DFT results

formula; space group; system; theory; result
AgScW2O8; P2/c; -; DFT-r2SCAN; "theoretical density 7.38 g/cm3; energy relative to the most stable decomposition products 23 meV per atom; cohesive energy of the solid 6.18 eV atom⁻¹"
SrCoGa4; Pmma; -; DFT-r2SCAN; magnetic moment 0.00 μB per atom
MnPd2; Pnma; (210) surface; DFT-r2SCAN; "H adsorption energy (r2SCAN) -0.53 eV; O adsorption energy (r2SCAN) 0.03 eV; difference in adsorption energies (H minus O) at the r²SCAN level -0.56 eV"
LaCo8Si5; I4/mcm; -; DFT-r2SCAN; "rms group velocity of electrons at the Fermi energy 2.58 10⁵ m/s; unscreened plasma frequency along a 2.28 eV; ωp (E ∥ b) 2.28 eV; c-axis plasma energy ħω_p 1.90 eV"
Ba2Zn(PO4)2; C2/m; -; DFT-r2SCAN; magnetic moment 0.00 μB per atom
Cu2ZnSiTe2Se2; C2; Sb substitutional on Te; the study of a defect (r²SCAN, against HSE06's band edges); ΔHf of the defect at EF = E_VBM + Eg/2 in its most favorable growth limit 0.97 eV
BiSbS3; Pnma; neutral missing S atom; r²SCAN+rVV10; vacancy-induced Δμ_tot 0.00 μB
Pt5TlSi; P4/mmm; -; DFT-r2SCAN; V/N 16.2 Å^3/atom